Simulation summary

otherwise H-covered Si(110), band of the bend of SiH bonded to three Si (2 modes per cell) at the reacting site after the step SiH2CH3* → SiH* + CH4(g) (at two bonded surface atoms (Si-SiH2CH3 and Si-H)), 1.3 nm² cell by r2SCAN+rVV10 (remark: not checked against measurements; this method's intensities are noisy on Si and Ge, and weak ones by twofold or more; the product may have lower forms) => surface-normal component of the infrared intensity per cell 2.8 km/mol
SiO2 (amorphous, surface OH: 4.1 nm⁻²), band of the torsion of OH bonded to Si (the lower in wavenumber of 2 such; one mode per cell) at the reacting site after the step O-H* + HfCl4 → O-HfCl3* + HCl, cell area 1.5 nm² by PBEsol (remark: not checked against measurements; one small patch, and a learned potential made the glass; the product may have lower forms; less sure, as it couples to atoms that were held; rough, from few k-points) => infrared intensity per cell, sum of the two in-plane polarizations 130 km/mol
β-Si3N4(0001) with 6.0 NH2/nm² and 6.0 NH/nm², band of the symmetric N-H stretch of weakly hydrogen-bonded NH2 bonded to Si (2 modes per cell) at the reacting site before the step N-H* + SiMe2(NMe2)2 → N-SiMe(NMe2)2* + CH4, cell area 1.5 nm² by r2SCAN+rVV10 (remark: not checked against measurements) => surface-normal component of the infrared intensity per cell 0.0 km/mol